First-principles data

## reaction WO2Cl2(g) + H2O(g) → W(s) + 3/2 O2(g) + 2 HCl(g)
optB88-vdW//rev-vdW-DF2 results
remark: this method missed its lab check, putting depositions too far uphill
electronic energy change of the reaction, ΔE: 8.30 eV
Gibbs free energy of reaction at 200 °C and 1 bar partial pressure of each gas: 7.22 eV
Gibbs free energy of reaction at 300 °C and 1 bar partial pressure of each gas: 7.03 eV
Gibbs free energy of reaction at 400 °C and 1 bar partial pressure of each gas: 6.85 eV

## the reaction Cu(dmap)2(g) + [Al(N(CH3)2)3]2(g) → Cu(s) + 2 Al(N(CH3)2)2(dmap)(g) + 2 CH3NCH2(g) + H2(g), dmap: 1-dimethylamino-2-propoxide
optB88-vdW//rev-vdW-DF2 results
remark: this method missed its lab check, putting depositions too far uphill
electronic energy change of the reaction, ΔE: 0.36 eV
Gibbs free energy of reaction at 200 °C and 1 bar partial pressure of each gas: -2.42 eV
Gibbs free energy of reaction at 300 °C and 1 bar partial pressure of each gas: -2.92 eV
Gibbs free energy of reaction at 400 °C and 1 bar partial pressure of each gas: -3.41 eV

## the reaction Ti(C6H6)2(g) + 2 SiH3CH3(g) → TiSi2(s) + 2 C6H6(g) + 2 H2(g) + 2 CH4(g)
rev-vdW-DF2 results
remark: this method missed its lab check, putting depositions too far uphill
electronic energy change of the reaction, ΔE: -2.45 eV
Gibbs free energy of reaction at 200 °C and 1 bar partial pressure of each gas: -3.93 eV
Gibbs free energy of reaction at 300 °C and 1 bar partial pressure of each gas: -4.25 eV
Gibbs free energy of reaction at 400 °C and 1 bar partial pressure of each gas: -4.56 eV

## reaction Ti(N(CH3)2)3Cp(g) + 1/2 Si2H6(g) → TiSi(s) + 3 CH3NCH2(g) + 5/2 C2H4(g) + 1/2 H2(g)
rev-vdW-DF2 results
remark: this method missed its lab check, putting depositions too far uphill
electronic energy change of the reaction, ΔE: 4.03 eV
Gibbs free energy of reaction at 200 °C and 1 bar partial pressure of each gas: 0.44 eV
Gibbs free energy of reaction at 300 °C and 1 bar partial pressure of each gas: -0.26 eV
Gibbs free energy of reaction at 400 °C and 1 bar partial pressure of each gas: -0.95 eV

## reaction Ir(acac)3(g) + 11 HCOOH(g) → Ir(s) + 2 CO2(g) + 24 CO(g) + 43/2 H2(g), acac: acetylacetonate
RPBE//rev-vdW-DF2 results
remark: this method missed its lab check, putting depositions too far uphill
electronic energy change of the reaction, ΔE: 25.57 eV
Gibbs free energy of reaction at 200 °C and 1 bar partial pressure of each gas: -3.66 eV
Gibbs free energy of reaction at 300 °C and 1 bar partial pressure of each gas: -8.57 eV
Gibbs free energy of reaction at 400 °C and 1 bar partial pressure of each gas: -13.50 eV

## net deposition reaction 3 MoBr4(gas) + 13 SiCl4(gas) + 8 H2(gas) = Mo3Si(solid) + 12 SiBrCl3(gas) + 16 HCl(gas)
RPBE//rev-vdW-DF2 results
remark: this method missed its lab check, putting depositions too far uphill
electronic energy change of the reaction, ΔE: 5.07 eV
Gibbs free energy of reaction at 200 °C and 1 bar partial pressure of each gas: 1.81 eV
Gibbs free energy of reaction at 300 °C and 1 bar partial pressure of each gas: 1.12 eV
Gibbs free energy of reaction at 400 °C and 1 bar partial pressure of each gas: 0.43 eV

## reaction Co(iPr-amd)2(g) + SiH3CH3(g) → CoSi(s) + 4 CH3CCH(g) + 2 CH3CN(g) + 1/2 C2H4(g) + 8 H2(g) + N2(g), iPr-amd: N,N'-diisopropylacetamidinate
RPBE//rev-vdW-DF2 results
remark: this method missed its lab check, putting depositions too far uphill
electronic energy change of the reaction, ΔE: 9.80 eV
Gibbs free energy of reaction at 200 °C and 1 bar partial pressure of each gas: -1.69 eV
Gibbs free energy of reaction at 300 °C and 1 bar partial pressure of each gas: -3.66 eV
Gibbs free energy of reaction at 400 °C and 1 bar partial pressure of each gas: -5.63 eV

## reaction Mo((CH3)3CN)2(N(CH3)2)2(g) + 2 SiH3N(CH3)2(g) → MoSi2(s) + 2 CH3C(CH2)CH3(g) + 4 CH3NCH2(g) + 6 H2(g) + N2(g)
rev-vdW-DF2 results
remark: this method missed its lab check, putting depositions too far uphill
electronic energy change of the reaction, ΔE: 5.13 eV
Gibbs free energy of reaction at 200 °C and 1 bar partial pressure of each gas: -2.56 eV
Gibbs free energy of reaction at 300 °C and 1 bar partial pressure of each gas: -3.90 eV
Gibbs free energy of reaction at 400 °C and 1 bar partial pressure of each gas: -5.26 eV

## the reaction Co(EtCp)2(g) + 28/3 O3(g) → Co(s) + 14 CO2(g) + 9 H2(g)
RPBE//rev-vdW-DF2 results
remark: this method missed its lab check, putting depositions too far uphill
electronic energy change of the reaction, ΔE: -68.21 eV
Gibbs free energy of reaction at 200 °C and 1 bar partial pressure of each gas: -76.91 eV
Gibbs free energy of reaction at 300 °C and 1 bar partial pressure of each gas: -78.47 eV
Gibbs free energy of reaction at 400 °C and 1 bar partial pressure of each gas: -80.05 eV

## reaction 2 Co(tmeda)Cl2(g) + 13 AlH3(N(CH3)3)(g) → Co2Al9(s) + 4 AlCl(g) + 13 N(CH3)3(g) + 4 C2H4(g) + 4 HCN(g) + 51/2 H2(g), tmeda: tetramethylethylenediamine
r²SCAN+rVV10//rev-vdW-DF2 results
remark: this method missed its lab check, putting depositions too far uphill
electronic energy change of the reaction, ΔE: 15.17 eV
Gibbs free energy of reaction at 200 °C and 1 bar partial pressure of each gas: -10.22 eV
Gibbs free energy of reaction at 300 °C and 1 bar partial pressure of each gas: -14.86 eV
Gibbs free energy of reaction at 400 °C and 1 bar partial pressure of each gas: -19.54 eV

## reaction Pt(acac)2(g) + 3/4 Zn(C2H5)2(g) → Pt(s) + 3/4 Zn(g) + 7/4 Hacac(g) + 15/8 C2H4(g) + 1/2 CO(g), Hacac: acetylacetone (enol), acac: acetylacetonate
optB88-vdW//rev-vdW-DF2 results
remark: this method missed its lab check, putting depositions too far uphill
electronic energy change of the reaction, ΔE: 0.90 eV
Gibbs free energy of reaction at 200 °C and 1 bar partial pressure of each gas: -1.54 eV
Gibbs free energy of reaction at 300 °C and 1 bar partial pressure of each gas: -2.00 eV
Gibbs free energy of reaction at 400 °C and 1 bar partial pressure of each gas: -2.46 eV

## the reaction 2 Ni(PF3)4(g) + 3 AlI3(g) + 9/2 H2(g) → Ni2Al3(s) + 8 PF3(g) + 9 HI(g)
rev-vdW-DF2 results
remark: this method missed its lab check, putting depositions too far uphill
electronic energy change of the reaction, ΔE: 8.84 eV
Gibbs free energy of reaction at 200 °C and 1 bar partial pressure of each gas: 2.59 eV
Gibbs free energy of reaction at 300 °C and 1 bar partial pressure of each gas: 1.43 eV
Gibbs free energy of reaction at 400 °C and 1 bar partial pressure of each gas: 0.30 eV

## the reaction Rh(EtCp)(chd)(g) + 9/2 CH3OH(g) → Rh(s) + 13/2 C2H4(g) + 9/2 HCHO(g), chd: 1,3-cyclohexadiene
optB88-vdW//rev-vdW-DF2 results
remark: this method missed its lab check, putting depositions too far uphill
electronic energy change of the reaction, ΔE: 6.34 eV
Gibbs free energy of reaction at 200 °C and 1 bar partial pressure of each gas: 1.19 eV
Gibbs free energy of reaction at 300 °C and 1 bar partial pressure of each gas: 0.28 eV
Gibbs free energy of reaction at 400 °C and 1 bar partial pressure of each gas: -0.62 eV

## reaction Sc(acac)3(g) + SiH2I2(g) → ScSi(s) + 9/2 C2H2(g) + 6 CO(g) + 7 H2(g) + 2 I(g), acac: acetylacetonate
r²SCAN+rVV10//rev-vdW-DF2 results
remark: this method missed its lab check, putting depositions too far uphill
electronic energy change of the reaction, ΔE: 30.28 eV
Gibbs free energy of reaction at 200 °C and 1 bar partial pressure of each gas: 16.35 eV
Gibbs free energy of reaction at 300 °C and 1 bar partial pressure of each gas: 13.89 eV
Gibbs free energy of reaction at 400 °C and 1 bar partial pressure of each gas: 11.42 eV

## reaction Ni(iPr-amd)2(g) + 2 SiH3CH3(g) → NiSi2(s) + 7 C2H2(g) + 4 HCN(g) + 14 H2(g), iPr-amd: N,N'-diisopropylacetamidinate
optB88-vdW//rev-vdW-DF2 results
remark: this method missed its lab check, putting depositions too far uphill
electronic energy change of the reaction, ΔE: 27.12 eV
Gibbs free energy of reaction at 200 °C and 1 bar partial pressure of each gas: 8.98 eV
Gibbs free energy of reaction at 300 °C and 1 bar partial pressure of each gas: 5.90 eV
Gibbs free energy of reaction at 400 °C and 1 bar partial pressure of each gas: 2.80 eV

## the reaction 2 ScSi(s) + Si2Cl6(g) → 2 ScCl3(s) + 4 Si(s)
optB88-vdW//rev-vdW-DF2 results
remark: not checked against measurements
electronic energy change of the reaction, ΔE: -6.45 eV
Gibbs free energy of reaction at 200 °C and 1 bar partial pressure of each gas: -5.40 eV
Gibbs free energy of reaction at 300 °C and 1 bar partial pressure of each gas: -5.19 eV
Gibbs free energy of reaction at 400 °C and 1 bar partial pressure of each gas: -4.99 eV

## reaction Co(iPr-dad)2(g) + 8 SiH2I2(g) → CoSi2(s) + 2 CH3CCH(g) + 3 C2H4(g) + 6 SiI2(g) + 4 HCN(g) + 10 H2(g) + 4 HI(g), iPr-dad: 1,4-diisopropyl-1,4-diazabutadiene
rev-vdW-DF2 results
remark: this method missed its lab check, putting depositions too far uphill
electronic energy change of the reaction, ΔE: 21.91 eV
Gibbs free energy of reaction at 200 °C and 1 bar partial pressure of each gas: 5.83 eV
Gibbs free energy of reaction at 300 °C and 1 bar partial pressure of each gas: 2.94 eV
Gibbs free energy of reaction at 400 °C and 1 bar partial pressure of each gas: 0.04 eV

## reaction Ru(CH2CHCHCH2)(PhEt)(g) + 4 CH3OH(g) → Ru(s) + 6 C2H4(g) + 4 HCHO(g), PhEt: ethylbenzene
optB88-vdW//rev-vdW-DF2 results
remark: this method missed its lab check, putting depositions too far uphill
electronic energy change of the reaction, ΔE: 5.32 eV
Gibbs free energy of reaction at 200 °C and 1 bar partial pressure of each gas: 0.71 eV
Gibbs free energy of reaction at 300 °C and 1 bar partial pressure of each gas: -0.11 eV
Gibbs free energy of reaction at 400 °C and 1 bar partial pressure of each gas: -0.91 eV

## the reaction Co(tmeda)Cl2(g) + 5/3 Al(CH3)3(g) → CoAl(s) + 2/3 AlCl3(g) + 9/2 C2H4(g) + 2 HCN(g) + 11/2 H2(g), tmeda: tetramethylethylenediamine
RPBE//rev-vdW-DF2 results
remark: this method missed its lab check, putting depositions too far uphill
electronic energy change of the reaction, ΔE: 4.10 eV
Gibbs free energy of reaction at 200 °C and 1 bar partial pressure of each gas: -3.58 eV
Gibbs free energy of reaction at 300 °C and 1 bar partial pressure of each gas: -4.88 eV
Gibbs free energy of reaction at 400 °C and 1 bar partial pressure of each gas: -6.19 eV

## the reaction 5 Ti(CH3)2Cp2(g) + 3 SiH3CH3(g) → Ti5Si3(s) + 10 CpH(g) + 13/2 C2H4(g) + 6 H2(g)
RPBE//rev-vdW-DF2 results
remark: this method missed its lab check, putting depositions too far uphill
electronic energy change of the reaction, ΔE: 7.13 eV
Gibbs free energy of reaction at 200 °C and 1 bar partial pressure of each gas: -3.64 eV
Gibbs free energy of reaction at 300 °C and 1 bar partial pressure of each gas: -5.67 eV
Gibbs free energy of reaction at 400 °C and 1 bar partial pressure of each gas: -7.66 eV

## reaction 5 AlH3(N(CH3)3)(g) + Ni(CH2CHCH2)2(g) → NiAl3(s) + 2 AlH2(CH2CHCH2)(g) + 5 N(CH3)3(g) + 11/2 H2(g)
optB88-vdW//rev-vdW-DF2 results
remark: this method missed its lab check, putting depositions too far uphill
electronic energy change of the reaction, ΔE: -0.03 eV
Gibbs free energy of reaction at 200 °C and 1 bar partial pressure of each gas: -4.36 eV
Gibbs free energy of reaction at 300 °C and 1 bar partial pressure of each gas: -5.19 eV
Gibbs free energy of reaction at 400 °C and 1 bar partial pressure of each gas: -6.02 eV

## reaction Ni(Me-amd)2(g) + 2 SiH(CH3)3(g) → Ni(s) + 2 [CH3][N]1[SiH]2[N]([CH3])[C]12[CH3](g) + 3 C2H6(g), Me-amd: N,N'-dimethylacetamidinate
RPBE//rev-vdW-DF2 results
remark: this method missed its lab check, putting depositions too far uphill
electronic energy change of the reaction, ΔE: 1.01 eV
Gibbs free energy of reaction at 200 °C and 1 bar partial pressure of each gas: -0.25 eV
Gibbs free energy of reaction at 300 °C and 1 bar partial pressure of each gas: -0.52 eV
Gibbs free energy of reaction at 400 °C and 1 bar partial pressure of each gas: -0.78 eV

## the reaction Zr(CH3)2Cp2(g) + 2 SiH4(g) → ZrSi2(s) + 6 C2H4(g)
RPBE//rev-vdW-DF2 results
remark: this method missed its lab check, putting depositions too far uphill
electronic energy change of the reaction, ΔE: 0.06 eV
Gibbs free energy of reaction at 200 °C and 1 bar partial pressure of each gas: -1.87 eV
Gibbs free energy of reaction at 300 °C and 1 bar partial pressure of each gas: -2.35 eV
Gibbs free energy of reaction at 400 °C and 1 bar partial pressure of each gas: -2.81 eV

## gas–solid reaction 6 Al(CH3)3(g) + ZrI4(g) → ZrAl2(s) + 4 Al(CH3)2I(g) + 10 CH3(g)
optB88-vdW//rev-vdW-DF2 results
remark: this method missed its lab check, putting depositions too far uphill
electronic energy change of the reaction, ΔE: 17.19 eV
Gibbs free energy of reaction at 200 °C and 1 bar partial pressure of each gas: 11.89 eV
Gibbs free energy of reaction at 300 °C and 1 bar partial pressure of each gas: 10.95 eV
Gibbs free energy of reaction at 400 °C and 1 bar partial pressure of each gas: 10.03 eV

## reaction 5 MoH2Cp2(g) + 3 SiHCl3(g) + 3 H2(g) → Mo5Si3(s) + 10 CpH(g) + 9 HCl(g)
RPBE//rev-vdW-DF2 results
remark: this method missed its lab check, putting depositions too far uphill
electronic energy change of the reaction, ΔE: 2.75 eV
Gibbs free energy of reaction at 200 °C and 1 bar partial pressure of each gas: -3.22 eV
Gibbs free energy of reaction at 300 °C and 1 bar partial pressure of each gas: -4.53 eV
Gibbs free energy of reaction at 400 °C and 1 bar partial pressure of each gas: -5.80 eV